DFT results

* amorphous HfO2 slab with a coverage of 6.7 OH nm⁻², holding the O-Ru(PhEt)(Et-chd·H)* complex from addition of Ru(PhEt)(Et-chd) to O-H*, reaction Ru(PhEt)(Et-chd·H)* + H2 → RuH(PhEt)(Et-chd·H)* + H* (with that H on an atom that held the fragment), 1.19 nm² cell: r²SCAN+rVV10 (remark: one patch of a glass that a learned potential made; the precursor's own reaction is doubtful) bond distance of the new H-O bond in the final state 0.99 angstrom, bond distance of the new Ru-H bond in the final state 1.63 angstrom
* H-passivated 4H-SiC(0001) with one H atom per top-layer Si, reaction Si-H* + Hf(MeCp)2Me(OMe) → Si-Me* + HfH(MeCp)2(OMe) (Hf(MeCp)2Me(OMe) = methoxo(methyl)bis(methylcyclopentadienyl)hafnium), 0.98 nm² cell, gas at 10 Pa: transition-state theory on ωB97M-V//r²SCAN+rVV10 (remark: r2SCAN+rVV10 missed its lab check on sticking probabilities; a lower path may exist; on the hexagonally stacked one of this polytype's two terraces; with estimated vibrations) log10 of the net turnover frequency in s⁻¹ at 150 °C, neglecting competing reactions -25.9, log10 of the net turnover frequency in s⁻¹ at 250 °C, neglecting competing reactions -21.7, log10 of the net turnover frequency in s⁻¹ at 350 °C, neglecting competing reactions -18.9, log10 of the net turnover frequency in s⁻¹ at 450 °C, neglecting competing reactions -16.9
* methylated amorphous SiO2 (a model of SiOCH), with 2.8 Si-CH3 and 1.4 OH per nm², reaction O-[C3H9Si]* + SiH(NMe2)3 → O-SiH(NMe2)2* + [C3H9Si]NMe2 (SiH(NMe2)3 = tris(dimethylamino)silane) at a full inhibitor layer of (dimethylamino)trimethylsilane (bound by SiMe3(NMe2) + H* → SiC3H9* + C2H7N; 0.7 per nm²), 1.45 nm² cell, gas at 10 Pa: transition-state theory on optB88-vdW//r²SCAN+rVV10 (remark: not checked against measurements; from a constrained structure, not a true saddle; one patch of a glass that a learned potential made; the slab may have a lower form; with estimated vibrations) Arrhenius activation energy of the reaction from the adsorbed state at 250 °C 2.04 eV, log10 of the forward rate constant from the adsorbed state (s⁻¹) at 250 °C -8.5, log10 of the backward rate constant (s⁻¹) at 250 °C -2.5, log10 of the reaction probability at 250 °C -18.0
* wurtzite CoO(0001) with 5.7 bridging OH per nm² (a model of cobalt's native oxide), carrying the product of Ru(dmbd)(CO)3 → Ru(dmbd)(CO)2* + CO, reaction Ru(dmbd)(CO)2* + H2 → Ru(dmbd)(CO)(H2)* + CO, 1.40 nm² cell, gas at 10 Pa: transition-state theory on r²SCAN+rVV10 (remark: not checked against measurements; a higher saddle may lie on the way; a lower path may exist; other bonds change too; the ligand could probably leave far faster unaided; with estimated vibrations) log10 of the net turnover frequency in s⁻¹ at 150 °C, neglecting competing reactions -11.6, log10 of the net turnover frequency in s⁻¹ at 250 °C, neglecting competing reactions -8.4, log10 of the net turnover frequency in s⁻¹ at 350 °C, neglecting competing reactions -6.3, log10 of the net turnover frequency in s⁻¹ at 450 °C, neglecting competing reactions -4.7